{"formula": "O(2×1)/Mo(110) with threefold-hollow adsorption at θ_O = 0.5", "case": "surface Mo atom (bonded to 2 O and 10 Mo, and to N of the adsorbate; 1.0 Å below the adsorbate-free surface's top heavy atom) beside intact adsorbed Hf(NEtMe)4, coverage 0.55 per nm²", "xc": "PBEsol ΔSCF on r²SCAN+rVV10 geometries", "remark": "its lab check passed, but had no case like this; at best metastable, as a reacted form is lower", "binding energy of the Mo 3d5/2 photoemission line (zero at the Fermi level, calibrated using one measured line) [eV]": 228.28, "Mo 3d5/2 binding energy shift relative to the substrate peak [eV]": 0.39}